formula & symmetry & system & functional & aggregate shear-wave velocity V$_{S}$ [km s⁻¹] & elastic-constant Debye temperature T$_{D}$ [K] & lab value \\
\hline
VWN2 & Imm2 & - & r²SCAN & 4.608 & 721.1 & - \\
rutile GeO$_{2}$ & No. 136 & -1.5% (001) biaxial strain & GGA-PBEsol & 4.675 & 739.4 & unstrained GeO2 (rutile, P42/mnm): transverse speed of sound 4.9 km/s (298 K), Debye temperature 773.3 K (293 K, from elastic constants, Hill average of single-crystal elastic constants, ultrasonic pulse) \\
cubic ordered K$_{0.25}$Na$_{0.75}$F & No. 221 & - & PET-OMAD-S (machine-learned potential) & 3.110 & 421.2 & - \\
orthorhombic B$_{3}$N$_{2}$P & No. 44 & - & GGA-PBEsol & 8.720 & 1447 & - \\